Simulation summary

Calculations on the (101) facet of U2N2Te (space group I4/mmm, No. 139) (3.7 Å thick film) with HSE06 yield a net magnetic moment of 0.8 μB per atom.
With PBEsol, we obtain for Li2MgNi3H9 (space group P-3m1, No. 164) a formation energy of -0.3 eV per atom.
With MACE-MPA-0 (machine-learned potential), we obtain for ordered Ge0.5Si0.5O2 (space group P21/c, No. 14) a volume of 9 Å³ per atom.
Calculations on Y3PtPd2Sn3 (space group P31m) with HSE06 yield a density of states within about 0.4 eV of the Fermi level of 0.296 states/eV per atom.
Calculations on Ca substituting for La in La2Cu2O5 (space group Pbam) (1 in 8) with HSE06 yield a density of states within about 0.4 eV of the Fermi level of 0.163 states/eV per atom.
Calculations on a neutral N vacancy (next to 3 Ga and 1 In) in InGaN2 (space group R3m) (28-atom cell, from the pure elements) with LDA (remark: doubtful: it includes the strain energy of another functional's geometry) yield a formation energy of 3.3 eV.
With LDA, we obtain for the (110) surface of Rb3O4F (space group I4/mmm) (11.4 Å film) a density of states within about 0.2 eV of the Fermi level of 1.326 states/eV per atom.
With r2SCAN, we obtain for Y2Pt6P (space group C2/m) a lattice constant a of 9.665 Å, a lattice constant b of 5.590 Å, a lattice constant c of 6.006 Å and a β of the conventional cell of 103.5 °.
Calculations on a neutral Cu vacancy (site 2 of 4) in Cu9Zn2Ge (space group P4/mmm) (48-atom cell) with r2SCAN+D3(BJ)-ATM yield a density of states within about 0.4 eV of the Fermi level of 0.279 states/eV per atom.
With r2SCAN, we obtain for the (10-11) facet of ThCd2 (space group P6/mmm, No. 191) (15.9 Å thick film) a surface energy of 0.9 J/m².
With PET-OMat-S (machine-learned potential), we obtain for ordered CoSn0.5Ge0.5 (space group P21/c, No. 14) a volume of 15 Å³ per atom.
Calculations on the (110) facet of Rh3Pd (space group P4/mmm, No. 123) (7.6 Å thick film) with BLYP yield a work function of 4.9 eV.
With r2SCAN, we obtain for Ba2PtGa (space group R3m, No. 160) a lattice constant a of 4.517 Å, a lattice constant c of 26.55 Å, a density of 5.729 g/cm³, a mean distance to the nearest neighbour of 2.983 Å and a shortest distance between two atoms of 2.608 Å.
Calculations on a Nb_Pd center in Pd (palladium) (space group Fm-3m, No. 225) (1 out of 27) with PET-OMAD-S (machine-learned potential) yield a substitution energy of -2.9 eV.
With r2SCAN, we obtain for the (100) facet of InAl2As3 (space group Pmn21, No. 31) (6.2 Å thick film) an ionization potential of 5.5 eV.
Calculations on the (10-11) surface of NiCu2 (space group P-3m1) (10.2 Å film) with r2SCAN+rVV10 yield a work function of 5.1 eV.
With AM05, we obtain for the (10-10) surface of Mg3Y3CuZn2 (space group P-62m) (6.4 Å film) a calculated band gap of 0.0 eV.
With r2SCAN+D4, we obtain for CsCaInBr6 (space group P312, No. 149) a volume of 40 Å³ per atom.
With r2SCAN, we obtain for VCu5Al2 (space group Pmmm, No. 47) a lattice constant a of 4.124 Å, a lattice constant b of 4.124 Å and a lattice constant c of 5.931 Å.
With r2SCAN, we obtain for NbW2Ge2Si4 (space group I4mm) a density of states within about 0.2 eV of the Fermi level of 0.216 states/eV per atom.
With PBEsol, we obtain for the (110) facet of Sc2CrF8 (space group C2/m, No. 12) (15.3 Å thick film) a surface energy of 0.6 J/m².
Calculations on Ca3Pt2Ga9 (space group C2/m) with r2SCAN yield a density of states within about 0.4 eV of the Fermi level of 0.297 states/eV per atom.
With TM, we obtain for the (11-20) facet of Zr2GaN (space group R3m, No. 160) (9.7 Å thick film) a work function of 3.1 eV.
Calculations on Fe2IrRh6 (space group C2/m, No. 12) with LDA yield a net magnetic moment of 0.6 μB per atom.
With r2SCAN, we obtain for the (311) surface of Pd3In (space group Pm-3m) (4.8 Å film) a surface energy of 1.5 J/m².
Calculations on a V_Al (q = 0) center (site 3 of 5) in ordered Ga0.375Al0.625P0.5As0.5 (space group R3m, No. 160) (relative to the pure elements, supercell of 48 atoms) with PBEsol (remark: doubtful) yield a formation energy of 5.0 eV.
With AK13, we obtain for Ru4Sb3AsS4 (space group P1, No. 1) (remark: doubtful) a hole mass (harmonic mean over directions) of 0.737 m_e.
Calculations on alpha-aluminum fluoride with HSE06 yield a lattice constant a of 4.992 Å and a lattice constant c of 12.48 Å. Experiment gives it a = 4.93 Å.
With PBEsol, we obtain for the (10-10) facet of Au2Cu3InSn6 (space group P-3m1, No. 164) (3.7 Å thick film) a surface energy of 0.6 J/m².
With HSEsol, we obtain for a V_Cr (q = 0) center in Cr4ZnGaS8 (space group I-4m2, No. 119) (cell size N_atoms = 28) a net spin moment of the cell of 20 μB and a largest spin moment on one atom of 2.971 μB.
Calculations on NaLiWO4 (space group R3, No. 146) with MACE-MPA-0 (machine-learned potential) yield a bulk modulus of 33 GPa.
With PET-OMat-S (machine-learned potential), we obtain for Cu3Si2 (space group R-3m, No. 166) a bulk modulus of 124 GPa.